First-principles data

According to PET-MAD-S 1.6 (machine-learned potential), a neutral silicon vacancy (site 3 of 4) in Ge$_{5}$Si$_{7}$ [P$\bar{4}$m2, no. 115] (supercell size: 48 atoms, chemical potential limit: Ge-rich) has a defect formation energy of 3.43 eV. According to optPBE-vdW, iron replacing cobalt in HCoOCl [P6$_{3}$mc, no. 186] (12.5% Fe substitution) has a M$_{tot}$ per cell of 25 μ_B and a largest on-site spin moment of 3.688 μ_B. At the DFT-HSE06 level, a neutral aluminum vacancy in Nb$_{2}$NiAl$_{3}$ [P6$_{3}$/mmc, no. 194] (36-atom supercell, elemental reference states) (remark: doubtful: it includes the strain energy of another functional's geometry) shows a defect formation energy of 3.57 eV. At the PBEsol+DMFT level, Co$_{2}$Pt$_{2}$Cu$_{3}$ [C2/m, no. 12] shows a theoretical band gap E$_{g}$ of 0.00 eV. At the HISS level, a 2D sheet of AgInP$_{2}$Se$_{6}$ [P$\bar{3}$1c, no. 163] (2-layer slab) shows a theoretical band gap E$_{g}$ of 2.13 eV. According to HISS, the (001) surface of Ag2Te3 [Immm] (14.9 Å film) (remark: doubtful: it includes the strain energy of another functional's geometry) has a surface energy of 0.27 J/m^2. At the DFT-HSE06 level, arsenic replacing carbon (next to 4 Nb) in ZrNb$_{2}$Si$_{2}$C$_{5}$ [P3m1, no. 156] (site fraction 1/20) shows a N(E) within ~0.4 eV of E$_{F}$ of 0.204 states/eV per atom. According to PET-OMat-S (machine-learned potential), a neutral nitrogen vacancy (site 2 of 4) in Y$_{3}$Sc$_{4}$N$_{7}$ [Immm, no. 71] (28-atom supercell, elemental reference states) has a defect formation energy of 3.35 eV. At the DFT-r2SCAN level, Ga6NP5 [P3m1] shows an a-axis length of 3.759 Å and a unit-cell edge length c of 18.38 Å. According to OFR2, Ca$_{3}$Pd$_{9}$B$_{2}$Ge [P$\bar{3}$m1, no. 164] has a N(E) within ~0.4 eV of E$_{F}$ of 0.336 states/eV per atom. At the DFT-r2SCAN level, Zn substituting for B in BaBiBS4 [P-1] (1 in 6) shows a substitution energy E$_{sub}$ of 1.86 eV. According to DFT-PBEsol, a neutral titanium vacancy (site 2 of 4) in Ti$_{3}$NbC$_{2}$N$_{2}$ [Pm, no. 6] (32-atom supercell, elemental reference states) has a defect formation energy of 4.83 eV.